Simulation summary

Y2NO [R-3m], C substituting for N, 1 in 7 by SevenNet-0 (machine-learned potential) -> substitution energy 1.8 eV
Mg2Cd4S3Se3 [P2/m], As substituting for Se (next to 2 Cd and 4 Mg), 1 in 6 by DFT-PBEsol -> substitution energy 2.1 eV